First-principles data

At the DFT (r2SCAN) level, NbLi2Cl6 (space group Pnnm) shows a distance between the nearest niobium and chlorine atoms of 2.42 Å and a distance between the nearest lithium and chlorine atoms of 2.56 Å.
According to DFT (r2SCAN), Rh4MgGe6 (space group I-42m) has an electronic density of states at the Fermi level N(E_F) of 0.14 per eV per atom.